Computed values

1. CaAuCu4 intermetallic (F-43m), neutral Ca_Au center, 24-atom cell, from the pure elements: PET-OMAD-S (machine-learned potential) formation energy 0.84 eV
2. C3Hf5N3Zr (P3m1), neutral V_Hf center (site 5 of 5), 36-atom cell, from the pure elements: MACE-MPA-0 (machine-learned potential) formation energy 3.28 eV
3. CaY2Cu6 intermetallic (P6/mmm), neutral V_Y center, 27-atom cell, from the pure elements: HSE (remark: doubtful: it includes the strain energy of another functional's geometry) formation energy 2.82 eV
4. yttrium gold oxide (YAuO2) (R-3m), neutral Y_i center, 28-atom cell, from the pure elements: GGA-PBEsol formation energy -2.08 eV
5. lithium yttrium bismuth telluride (Li2YBiTe4) (P2/m), neutral Li_Te center (next to 2 Bi, 3 Li and 1 Y), 32-atom cell, from the pure elements: r²SCAN formation energy 1.57 eV
6. Ti2TaMo3 intermetallic (P3m1), neutral V_Mo center (next to 3 Mo, 3 Ta and 2 Ti), 36-atom cell, from the pure elements: GGA-PBEsol formation energy 3.18 eV
7. La6RhZn2 intermetallic (P-62m), neutral V_Zn center, 27-atom cell, from the pure elements: GGA-PBEsol formation energy 1.05 eV
8. calcium gold silicide (Ca4Au5Si3) (Cm), neutral V_Si center (site 1 of 3), 36-atom cell, from the pure elements: HSE (remark: doubtful: it includes the strain energy of another functional's geometry) formation energy 1.40 eV
9. YRuZn4 (F-43m), neutral Y-on-Zn antisite, 24-atom cell, from the pure elements: SOGGA11 formation energy 1.44 eV
10. zirconium tantalum carbide (Zr2Ta3C5) (I4/mmm), neutral V_C center (next to 6 Ta), 50-atom cell, from the pure elements: BEEF-vdW (remark: doubtful: it includes the strain energy of another functional's geometry) formation energy 0.49 eV
11. As3Nb5P3Ta (Imm2), neutral V_P center (site 1 of 3), 48-atom cell, from the pure elements: HSE (remark: doubtful: it includes the strain energy of another functional's geometry) formation energy 4.80 eV
12. Sr2Pt4NiGa3 intermetallic (P-4m2), neutral V_Ga center (5-fold site), 30-atom cell, from the pure elements: GGA-PBEsol formation energy 1.90 eV